[GGA-PBEsol] MnFeAl (P4/nmm), (100) surface, 7.0 Å film: surface energy = 2.7 J/m²
[LDA (VWN)] Rb2CdF4 (I4/mmm), (001) surface, 20.7 Å film (remark: doubtful: it includes the strain energy of another functional's geometry): surface energy = 0.3 J/m²